Computed values

compound & system & theory & Cu 2p3/2 BE (vs. EF, one-point calibration to experiment) [eV] & Cu 2p3/2 BE shift from the substrate signal [eV] \\
\hline
bare Cu(100) & surface Cu atom (bonded to 8 Cu, and to O of the adsorbate; 0.1 Å above the adsorbate-free surface's top heavy atom; one of 4 alike) beside intact adsorbed O2, coverage 0.99 per nm² & RPBE ΔSCF on r2SCAN+rVV10 geometries & 932.33 & -0.48 \\